r²SCAN predicts that Fe3RuAl4 intermetallic [P4/mmm, #123] has a volume per atom of 12.7 Å3/atom.
r²SCAN predicts that La2Pd4AuSi3 (lanthanum palladium gold silicide) [P-4m2, #115] has a mean net atomic charge of La from Bader analysis of 1.66 e, a mean net atomic charge of Pd from Bader analysis of -0.82 e, a mean net atomic charge of Au from Bader analysis of -0.59 e and a mean net atomic charge of Si from Bader analysis of 0.19 e.
r2SCAN+rVV10 gives CaZrCl6 (calcium zirconium chloride) [C2/m, #12] an average QTAIM atomic volume of Ca of 13.3 Å³, an average QTAIM atomic volume of Zr of 11.6 Å³ and an average QTAIM atomic volume of Cl of 31.9 Å³.
r²SCAN gives Hf4Ni3Cu intermetallic [Pmm2, #25] an ε1 at 633 nm of 0.15 and an ε2 at 633 nm of 17.
r2SCAN+rVV10 gives HoSI [Pmmn, #59] a Vzz at the S nucleus of -0.43 ×10²¹ V/m², a sulfur electric field gradient (EFG) asymmetry parameter of 0.85, a S quadrupolar coupling constant CQ (absolute value) of 0.714 MHz, a highest-frequency S NQR line of 0.398 MHz, a Vzz at the I nucleus of -11.4 ×10²¹ V/m² and an iodine electric field gradient (EFG) asymmetry parameter of 0.16.
HSE predicts that C2H14B2N2 [P21/c, #14] has a theoretical energy band gap of 7.38 eV.
r²SCAN predicts that ErCd2 [P6/mmm] has an ε2 at 0.5 eV excluding the intraband (Drude) term of 18, an ε2 at 0.75 eV excluding the intraband (Drude) term of 15, an ε2 at 1 eV excluding the intraband (Drude) term of 18, an ε2 at 1.25 eV excluding the intraband (Drude) term of 20, an ε2 at 1.5 eV excluding the intraband (Drude) term of 20 and an ε2 at 2 eV excluding the intraband (Drude) term of 11.
r²SCAN gives CaFe12B6 (calcium iron boride) [R-3m, #166] a B quadrupolar coupling constant CQ (absolute value) of 0.901 MHz and a highest-frequency B NQR line of 0.469 MHz.